Simulation summary

We ran DFT-r2SCAN on monoclinic Ge₂Te₃ (C2) (carriers: holes, per-atom: 0.1) and found that its superconducting temperature with 0.1 holes per atom in r2SCAN is 3.0 K, its superconducting temperature by anisotropic theory with 0.1 holes per atom in r2SCAN is 3.1 K, its electron-phonon coupling λ with 0.1 holes per atom in r2SCAN is 0.97 and its logarithmic mean energy of the phonons that couple with 0.1 holes per atom in r2SCAN is 4.0 meV.

When monoclinic InSi₄P (C2) (carriers: holes, per-atom: 0.1) is calculated with DFT-r2SCAN, the superconducting temperature with 0.1 holes per atom in r2SCAN is 1.7 K, the superconducting temperature by anisotropic theory with 0.1 holes per atom in r2SCAN is 1.7 K, the electron-phonon coupling λ with 0.1 holes per atom in r2SCAN is 0.49 and the logarithmic mean energy of the phonons that couple with 0.1 holes per atom in r2SCAN is 16.2 meV.

When Bi2SnTe4 (R-3m) (carriers: holes, per-atom: 0.1) is calculated with DFT-r2SCAN, the superconducting temperature with 0.1 holes per atom in r2SCAN is 3.5 K, the superconducting temperature by anisotropic theory with 0.1 holes per atom in r2SCAN is 3.7 K, the electron-phonon coupling λ with 0.1 holes per atom in r2SCAN is 0.73 and the logarithmic mean energy of the phonons that couple with 0.1 holes per atom in r2SCAN is 8.1 meV.

We ran DFT-r2SCAN on chalcopyrite BeSiN2 (I-42d) (carriers: holes, per-atom: 0.1) and found that its superconducting temperature with 0.1 holes per atom in r2SCAN is 29.5 K, its superconducting temperature by anisotropic theory with 0.1 holes per atom in r2SCAN is 30.2 K, its electron-phonon coupling λ with 0.1 holes per atom in r2SCAN is 0.82 and its logarithmic mean energy of the phonons that couple with 0.1 holes per atom in r2SCAN is 52.5 meV.